Simulation summary

SiHF$_{2}$(a) → SiHF(a) + F(a) on NiSi(111)-Ni/Si by r2SCAN+rVV10//rev-vdW-DF2 (remark: the same calculation in rev-vdW-DF2 missed its lab check; the saddle has no imaginary mode on a rigid slab) => intrinsic activation energy of the surface step, from the adsorbed reactant 0.51 eV
the reaction Ir(CH2CHCH2)(CO)2* → Ir(CH2CHCH2)(CO)* + CO* on Si-terminated IrSi(011) (axes b < a < c) by RPBE//rev-vdW-DF2 (remark: the barrier may be too low, as DFT didn't follow the whole path) => intrinsic activation energy of the surface step, from the adsorbed reactant 0.49 eV
dissociation of adsorbed Si$_{3}$H$_{8}$ to adsorbed SiH$_{3}$SiH$_{2}$ and SiH$_{3}$ on Si-terminated TiSi(210) (lattice constants b < c < a) by rev-vdW-DF2 (remark: this method missed its lab check; an adsorbate has partly split; it probably has a faster way to split) => intrinsic activation energy of the surface step, from the adsorbed reactant 0.19 eV
loss of one I atom from adsorbed MoO$_{2}$I to the Mo(321) surface, leaving MoO$_{2}$* and I* by r2SCAN+rVV10//rev-vdW-DF2 (remark: the same calculation in rev-vdW-DF2 missed its lab check) => intrinsic activation energy of the surface step, from the adsorbed reactant 0.10 eV
formation of cyclo[CH(SiI$_{2}$)CHCHCHCH]* and I* from cyclo[CH(SiI$_{3}$)CHCHCHCH]* on the Si termination of MnP-type RhSi(011) (lattice constants b < a < c) by optB88-vdW//rev-vdW-DF2 (remark: the same calculation in rev-vdW-DF2 missed its lab check; the barrier may be too low, as DFT didn't follow the whole path) => intrinsic activation energy of the surface step, from the adsorbed reactant 0.63 eV, transition-state level on the energy profile, with the gas-phase reactant as zero -1.33 eV
the reaction TiHCl* → TiCl* + H* on N/Ti-terminated TiN(100) by rev-vdW-DF2 (remark: this method missed its lab check; the saddle has no imaginary mode on a rigid slab) => intrinsic activation energy of the surface step, from the adsorbed reactant 1.56 eV
reaction SiC* → C* + Si* on Si-terminated CoSi2(111) by r2SCAN+rVV10//rev-vdW-DF2 (remark: the same calculation in rev-vdW-DF2 missed its lab check) => intrinsic activation energy of the surface step, from the adsorbed reactant 1.15 eV
loss of one H atom from adsorbed CCHCHCHCHC to the Ru(0001) surface, leaving CCHCHCCHC* and H* by RPBE//rev-vdW-DF2 => intrinsic activation energy of the surface step, from the adsorbed reactant 0.64 eV
bond scission in SiCl$_{3}$N(C(CH$_{3}$)(NCH(CH$_{3}$)$_{2}$))(CH(CH$_{3}$)$_{2}$)* giving iPr-amd* + SiCl$_{3}$* on CoSi(100) with mixed Co/Si termination, iPr-amd: N,N'-diisopropylacetamidinate by optB88-vdW//rev-vdW-DF2 (remark: the same calculation in rev-vdW-DF2 missed its lab check; a lower, chelated state may have been missed; only an estimate, as no saddle converged; further bonds break past the saddle) => intrinsic activation energy of the surface step, from the adsorbed reactant 0.86 eV
CC(CF$_{3}$)O* → CF$_{3}$CO* + C* on Rh(111) by r2SCAN+rVV10//rev-vdW-DF2 (remark: the same calculation in rev-vdW-DF2 missed its lab check; the slab's lower magnetic state isn't used) => intrinsic activation energy of the surface step, from the adsorbed reactant 0.67 eV
the reaction MoF6* → MoF5* + F* on Si-terminated Mo3Si(110) by optB88-vdW//rev-vdW-DF2 (remark: the same calculation in rev-vdW-DF2 missed its lab check; the barrier may be too low, as DFT didn't follow the whole path) => intrinsic activation energy of the surface step, from the adsorbed reactant 0.66 eV, transition-state level on the energy profile, with the gas-phase reactant as zero -1.56 eV
formation of MoBr* and Br* from MoBr$_{2}$* on the Mo/N-terminated β-Mo$_{2}$N(001) slab by r2SCAN+rVV10//rev-vdW-DF2 (remark: the same calculation in rev-vdW-DF2 missed its lab check) => intrinsic activation energy of the surface step, from the adsorbed reactant 0.33 eV
dissociation of CH$_{3}$NH$_{2}$* into CH$_{2}$NH$_{2}$* and H* on Si-terminated hexagonal MoSi$_{2}$(10$\bar{1}$1) by RPBE//rev-vdW-DF2 => intrinsic activation energy of the surface step, from the adsorbed reactant 1.69 eV, transition-state level on the energy profile, with the gas-phase reactant as zero 1.05 eV
cyclo[CH(O)CHCHCHCH](ads) → CHCHCHCHCHO(ads) on Cu(111) by rev-vdW-DF2 (remark: this method missed its lab check) => intrinsic activation energy of the surface step, from the adsorbed reactant 0.77 eV
bond scission of adsorbed AlH$_{2}$(CH$_{3}$) that gives AlH$_{2}$* and CH$_{3}$* on the Al-terminated (110) surface of Al$_{3}$Ti by optB88-vdW//rev-vdW-DF2 (remark: the same calculation in rev-vdW-DF2 missed its lab check) => intrinsic activation energy of the surface step, from the adsorbed reactant 0.57 eV, transition-state level on the energy profile, with the gas-phase reactant as zero -1.34 eV
CH$_{3}$CHC(a) → CH$_{3}$CC(a) + H(a) on CoAl(110)-Al/Co by RPBE//rev-vdW-DF2 => intrinsic activation energy of the surface step, from the adsorbed reactant 0.79 eV
CH$_{3}$CH(CH$_{3}$)N(a) → CH$_{3}$C(CH$_{3}$)N(a) + H(a) on NiAl(110)-Al/Ni by RPBE//rev-vdW-DF2 => intrinsic activation energy of the surface step, from the adsorbed reactant 1.00 eV
CH$_{3}$CH$_{2}$CH$_{3}$* ⟶ CH$_{3}$CH$_{2}$CH$_{2}$* + H* dissociation on the mixed Ru/Si-terminated (110) facet of RuSi (CsCl type) by rev-vdW-DF2 (remark: this method missed its lab check) => intrinsic activation energy of the surface step, from the adsorbed reactant 1.05 eV, transition-state level on the energy profile, with the gas-phase reactant as zero 0.68 eV
H loss from Ta(NH$_{3}$)Cl$_{4}$* to give Ta(NH$_{2}$)Cl$_{4}$* and H* on the N-terminated (10$\bar{1}$1) facet of epsilon-TaN by rev-vdW-DF2 (remark: this method missed its lab check) => intrinsic activation energy of the surface step, from the adsorbed reactant 1.13 eV
cyclo[CH(SiH$_{2}$)CHCHCHCH]* → cyclo[CH(SiH)CHCHCHCH]* + H* on δ-Ni$_{2}$Si(100) with Ni termination, lattice axes ordered b < a < c by optB88-vdW//rev-vdW-DF2 (remark: the same calculation in rev-vdW-DF2 missed its lab check) => intrinsic activation energy of the surface step, from the adsorbed reactant 0.29 eV
loss of one O atom from adsorbed WO$_{3}$ to the W(110) surface, leaving WO$_{2}$* and O* by r2SCAN+rVV10//rev-vdW-DF2 (remark: the same calculation in rev-vdW-DF2 missed its lab check) => intrinsic activation energy of the surface step, from the adsorbed reactant 0.40 eV, transition-state level on the energy profile, with the gas-phase reactant as zero -6.27 eV
NHNH* → 2 NH* on Ir(211) by RPBE//rev-vdW-DF2 => intrinsic activation energy of the surface step, from the adsorbed reactant 1.45 eV, transition-state level on the energy profile, with the gas-phase reactant as zero -0.87 eV
dissociation of adsorbed CH$_{3}$NCCH$_{2}$ to adsorbed CH$_{3}$NCCH and H on Sc/Si-terminated ScSi(010) (unit cell with c < a < b) by optB88-vdW//rev-vdW-DF2 (remark: the same calculation in rev-vdW-DF2 missed its lab check) => intrinsic activation energy of the surface step, from the adsorbed reactant 0.82 eV, transition-state level on the energy profile, with the gas-phase reactant as zero -1.99 eV
the reaction Al(CH3CH(CH2)CH3)(Me-amd)* → Al(Me-amd)* + CH3CH(CH2)CH3* on Al/Ir-terminated IrAl(110), Me-amd: N,N'-dimethylacetamidinate by r2SCAN+rVV10//rev-vdW-DF2 (remark: the same calculation in rev-vdW-DF2 missed its lab check) => intrinsic activation energy of the surface step, from the adsorbed reactant 0.86 eV
reaction Al(C2H5)2(MeCp)* → Al(C2H5)2* + (MeCp)* on Al/Sc-terminated Al3Sc(111) by optB88-vdW//rev-vdW-DF2 (remark: the same calculation in rev-vdW-DF2 missed its lab check) => intrinsic activation energy of the surface step, from the adsorbed reactant 0.15 eV, transition-state level on the energy profile, with the gas-phase reactant as zero -1.60 eV
bond scission of adsorbed Al(CH$_{3}$)$_{3}$I that gives Al(CH$_{3}$)$_{2}$I* and CH$_{3}$* on the Al-terminated (110) surface of Al$_{3}$Ta by optB88-vdW//rev-vdW-DF2 (remark: the same calculation in rev-vdW-DF2 missed its lab check; only an estimate, as no saddle converged) => intrinsic activation energy of the surface step, from the adsorbed reactant 0.47 eV
Al(C$_{2}$H$_{5}$)$_{3}$* dissociation into Al(C$_{2}$H$_{5}$)$_{2}$* and C$_{2}$H$_{5}$* on the Al-terminated θ-CuAl$_{2}$(001) surface by rev-vdW-DF2 (remark: this method missed its lab check; the saddle has no imaginary mode on a rigid slab) => intrinsic activation energy of the surface step, from the adsorbed reactant 0.15 eV, transition-state level on the energy profile, with the gas-phase reactant as zero -1.08 eV
loss of one H atom from adsorbed CH$_{2}$NHC to the Ni(111) surface, leaving CHNHC* and H* by r2SCAN+rVV10//rev-vdW-DF2 (remark: the same calculation in rev-vdW-DF2 missed its lab check) => intrinsic activation energy of the surface step, from the adsorbed reactant 0.75 eV